First-principles data

1. LuZrSbO6 (space group P312, #149): DFT (PBEsol) bulk modulus 155 GPa
2. KBeAs (space group P-6m2, #187): DFT (PBEsol) bulk modulus 42 GPa
3. Ta2W3IrAl2 (space group P4mm, #99): MACE-MPA-0 (machine-learned potential) bulk modulus 236 GPa
4. MoPd5 (space group Cmmm, #65): EAM (force field) bulk modulus 160 GPa
5. CoInO4 (space group P2_1/c, #14): DFT (PBEsol) bulk modulus 126 GPa
6. HfTiNi2W2 (space group Imm2, #44): HSE12s bulk modulus 203 GPa
7. Zr2PdGa (space group P4/mmm, #123): SevenNet-l3i5 (machine-learned potential) (remark: doubtful: it relaxed to a cell whose proportions differ from the given one's by over 8%) bulk modulus 123 GPa
8. ZrTiOSe (space group P-6m2, #187): MACE-MPA-0 (machine-learned potential) bulk modulus 158 GPa